DFT results

gas-phase dissociation AlMe2(CH2tBu)⁻ → AlMe2⁻ + CH2tBu by ωB97M-V//ωB97X-D3(BJ) (remark: not checked against measurements; the ion is at best metastable) → energy of dissociation at 0 K 2.44 eV
the gas-phase dissociation TeMe(NCO)⁻ → TeMe⁻ + NCO by ωB97M-V//ωB97X-D3(BJ) (remark: not checked against measurements) → energy of dissociation at 0 K 2.30 eV
reaction TiF2Cl2⁺(g) → TiF2Cl(g) + Cl⁺(g) by ωB97M-V//ωB97X-D3(BJ) (remark: not checked against measurements) → energy of dissociation at 0 K 5.17 eV
the gas-phase dissociation Cu(O2CH)2⁺ → Cu(O2CH) + O2CH⁺ (rearranged) by ωB97M-V//ωB97X-D3(BJ) (remark: not checked against measurements) → energy of dissociation at 0 K 0.88 eV
gas-phase dissociation LuMe⁺ → Lu + CH3⁺ by ωB97M-V//ωB97X-D3(BJ) (remark: not checked against measurements; an atom's spin-orbit lowering may be too small) → energy of dissociation at 0 K 6.32 eV
reaction SiH2FCl⁺(g) → SiHFCl(g) + H⁺(g) by ωB97M-V//ωB97X-D3(BJ) (remark: not checked against measurements) → energy of dissociation at 0 K 5.91 eV
reaction ZnHBr⁺(g) → ZnBr⁺(g) + H(g) by ωB97M-V//ωB97X-D3(BJ) (remark: not checked against measurements) → energy of dissociation at 0 K 1.56 eV
gas-phase dissociation GeMe2(SiH3)⁺ → GeMe(SiH3)⁺ + CH3 by ωB97M-V//ωB97X-D3(BJ) (remark: not checked against measurements) → energy of dissociation at 0 K 3.43 eV
gas-phase dissociation BiMe⁻ → Bi⁻ + CH3 by ωB97M-V//ωB97X-D3(BJ) (remark: not checked against measurements) → energy of dissociation at 0 K 1.75 eV
gas-phase dissociation GeMe3(iPr)⁺ → GeMe3⁺ + iPr by ωB97M-V//ωB97X-D3(BJ) (remark: not checked against measurements) → energy of dissociation at 0 K 1.20 eV
the gas-phase dissociation HfCp(NMe2)2⁻ → Hf(NMe2)2 + Cp⁻ by ωB97M-V//ωB97X-D3(BJ) (remark: not checked against measurements; more diffuse functions might bind the anion more; the ion is at best metastable) → energy of dissociation at 0 K 2.37 eV
the gas-phase dissociation LaCl2(OiPr)⁺ → LaCl2⁺ + OiPr by ωB97M-V//ωB97X-D3(BJ) (remark: not checked against measurements) → energy of dissociation at 0 K 1.87 eV